| Crystal | Space group | Theory | Result |
|---|---|---|---|
| HfMnNa₂S₄ | P2/m | DFT (r2SCAN) | splitting between the top valence band and the next same-spin band 0.48 eV |
| Ag₂Pt | P-3m1 | DFT (r2SCAN) | n(Pt 5d) per atom summed over filled states 9.1; mean energy of the filled platinum 5d states measured from the Fermi level -2.81 eV; n(Ag 4d) per atom summed over filled states 9.9; mean energy of the filled silver 4d states measured from the Fermi level -4.73 eV |